DFT results

ωB97M-V//r2SCAN+rVV10 gives the reaction O-AlMe2* + H2O + H2O → O-AlMe(OH)* + CH4 + H2O (co-reactant's ligand exchange; following O-H* + AlMe3 → O-AlMe2* + CH4; the grafted Al is bonded to one O and one OH of the surface) on α-cristobalite SiO₂(101) with 4.9 single Si-OH groups per nm² (periodic surface cell, 1.63 nm²) (remark: r2SCAN+rVV10 missed its lab check on barriers; other bonds change too) an Ea (relative to the adsorbed state) of 0.71 eV.